{"compound": "Sc4AuAlC2", "space_group": "P-6m2, hexagonal", "method": "r2SCAN", "saturation magnetic polarisation J_s [T]": 0.043, "spin polarization at the Fermi level [%]": 52}
{"compound": "Ag2BiZnF8", "space_group": "P2/m, monoclinic", "method": "r2SCAN", "saturation magnetic polarisation J_s [T]": 0.069}
{"compound": "NiPtCu", "space_group": "P4/nmm, tetragonal", "method": "r2SCAN", "saturation magnetic polarisation J_s [T]": 0.30, "spin polarization at the Fermi level [%]": -35}
{"compound": "Tl2UCl6", "space_group": "C2/m, monoclinic", "method": "r²SCAN+U", "saturation magnetic polarisation J_s [T]": 0.082}
{"compound": "MoO(PO4)", "space_group": "P4/n, tetragonal", "method": "r²SCAN+U+rVV10", "saturation magnetic polarisation J_s [T]": 0.15}
{"compound": "Hg3PuO2F6", "space_group": "Cmmm", "method": "r²SCAN+rVV10", "saturation magnetic polarisation J_s [T]": 0.26}
{"compound": "LaRh3B", "space_group": "Pm-3m, cubic", "method": "r2SCAN", "saturation magnetic polarisation J_s [T]": 0.083, "spin polarization at the Fermi level [%]": -30}
{"compound": "K2Li2NpO4", "space_group": "C2/m, monoclinic", "method": "r²SCAN+U", "saturation magnetic polarisation J_s [T]": 0.27}
{"compound": "GdScCl6", "space_group": "C2, monoclinic", "method": "r²SCAN+rVV10", "saturation magnetic polarisation J_s [T]": 0.36}
{"compound": "CaEuP2O7", "space_group": "P-1, triclinic", "method": "r2SCAN", "saturation magnetic polarisation J_s [T]": 0.56}
{"compound": "EuZrF7", "space_group": "P21, monoclinic", "method": "r2SCAN", "saturation magnetic polarisation J_s [T]": 0.48}
{"compound": "Cs2RbV3F12", "space_group": "P-1, triclinic", "method": "r²SCAN+U", "saturation magnetic polarisation J_s [T]": 0.23}